HSE06 hybrid DFT predicts that silver(I) fluoride (AgF) (space group P6_3/mmc) has a computed lowest direct bandgap of 2.15 eV and a computed Eg^SOC of 1.66 eV. Experimentally, AgF (Fm-3m) has a smallest direct gap of 4.63 eV (single crystal, direct transition at zone centre). Experimentally, AgF (rocksalt, Fm-3m) has a band gap of 2.8 eV (indirect).
HSE06 hybrid DFT predicts that C16H14BrCuN2O (space group P-1) has a computed lowest direct bandgap of 1.60 eV and a computed Eg^SOC of 1.56 eV.
GW (G₀W₀@r2SCAN) predicts that alpha-Zn3(PO4)2 (space group C2/c) has a computed lowest direct bandgap of 6.94 eV, a quasiparticle renormalization factor Z at the VBM of 0.80, a quasiparticle residue at the bottom of the conduction band of 0.86, a computed Eg^SOC of 6.94 eV and a computed direct gap Eg,dir with spin-orbit coupling included of 6.94 eV.
r2SCAN meta-GGA gives Na2Cd2O3 (space group P2_1/c) a computed lowest direct bandgap of 0.65 eV.